Hf2 Pt1 S2 Se4 in No. 8, uniaxial strain ε = +1% along [001]
functional: rev-vdW-DF2
me*: 1.45 m₀

Cs2NaLi2Br5 in P1, -3% uniaxial strain along [100]
functional: r2SCAN meta-GGA
me*: 0.39 m₀

Ba2BiTaO6 in C2/m, -1.5% biaxial strain in the (010) plane
functional: HLE16
remark: doubtful
me*: 0.62 m₀

C22H18B2 in P21/c, at 4 GPa
functional: vdW-DF2
me*: 1.50 m₀

Hf1 La2 O6 Sr1 in No. 148
functional: r2SCAN meta-GGA
me*: 0.60 m₀

Pb4 S2 Se1 Te1 in No. 121
functional: SCAN
me*: 0.40 m₀

SnO (tin monoxide) in No. 29, uniaxial strain ε = +1.5% along [100]
functional: HSE06 hybrid DFT
me*: 0.48 m₀

As4 Ni3 Pt1 Ti3 in No. 8
functional: r2SCAN meta-GGA
me*: 1.31 m₀